Calculated properties

We ran RPBE//r2SCAN+rVV10 on the removal of one surface atom as AsCl3(g) on initially bare GaAs(110) surface at HCl coverage of 6.7 nm⁻² (1.35 nm² cell) (remark: not checked against measurements; a rebuilt layer, which a real surface needn't reach; an upper bound) and found that its removal energy at the easiest site found, with any ligands taken from the surface is 2.30 eV.